First-principles data

Task: estimate the PBE result for ordered CdS0.5Se0.5 (space group Cm, no. 8) (Cm chemical order, 50% hetero-pairs).
Answer: relative energy vs. the Cm ordering with 44% heteroatomic pairs -0.985 meV per atom

Q: What does PET-OMat-S (machine-learned potential) give for Ga2AlAs3 (space group Cm, no. 8) (Cm chemical order, 50% hetero-pairs)?
A: The relative energy vs. the Cm ordering with 44% heteroatomic pairs is 0.221 meV per atom.

Task: estimate the PET-OMat-S (machine-learned potential) result for Ga3PAs2 (space group Cm, no. 8).
Answer: relative energy vs. the Cm ordering with 44% heteroatomic pairs 1.057 meV per atom

Q: What does PBE give for GaAl2N3 (space group Cm, no. 8) (Cm chemical order, 39% hetero-pairs)?
A: The relative energy vs. the Cm ordering with 44% heteroatomic pairs is -0.815 meV per atom.

Task: estimate the rev-vdW-DF2 result for In2AlSb3 (space group Cm).
Answer: relative energy vs. the Cm ordering with 44% heteroatomic pairs -6.048 meV per atom